DFT results

gaseous NbI, name: niobium monoiodide by PBE0-D3(BJ)//ωB97X-D3(BJ) (remark: not checked against measurements; probably a little low, as the bonds to iodine come out too short) => vertical electron affinity 1.20 eV
amorphous Ga2O3, O atom (bonded to 3 Ga; 3.18 Å from the defect) at an O vacancy holding two H (charge 0; as two H on metals; the missing O was bonded to 4 Ga; nearest metals Ga at 1.8 Å, Ga at 2.1 Å, Ga at 2.2 Å, Ga at 2.3 Å and Ga at 3.2 Å) by LAK on r²SCAN geometries (remark: such values missed their lab check; a learned potential made the glass) => quadrupole coupling C_Q of ¹⁷O 5.41 MHz
amorphous Si3N4 surface with 4.3 NH2 nm⁻² and 4.3 NH nm⁻², reaction Mo(CO)6 → Mo(CO)5* + CO at a full inhibitor layer of 2,2,6,6-tetramethyl-3,5-heptanedione (enol) (bound by Hthd + NH2* → C11H19O2* + NH3; 1.7 per nm²), surface cell area 1.16 nm², p = 10 Pa by transition-state theory on rev-vdW-DF2//r²SCAN+rVV10 (remark: not checked against measurements; from a constrained structure, not a true saddle; its edge-sharing tetrahedra may be unusually reactive; one patch of a glass that a learned potential made; the slab has a lower form; with estimated vibrations) => log10 of the rate constant of the reaction from the adsorbed state in s⁻¹ (250 °C) -42.7
one Al adatom on Si(111):H (one H on each surface Si) by transition-state theory on HSE06//r²SCAN+rVV10 with r²SCAN+rVV10's prefactor (remark: the same calculation in r2SCAN+rVV10 missed its lab check on barriers; the adatom is only metastable, as it can react with the surface; the program warned about an electronic state; only a scale, as the barrier is under 3 kT) => rate per path of hopping in the easiest direction (25 °C) 2.2e+11 s⁻¹, rate per path of hopping in the easiest direction (100 °C) 3.5e+11 s⁻¹, rate per path of hopping in the easiest direction (250 °C) 6e+11 s⁻¹, rate per path of hopping in the easiest direction (400 °C) 8e+11 s⁻¹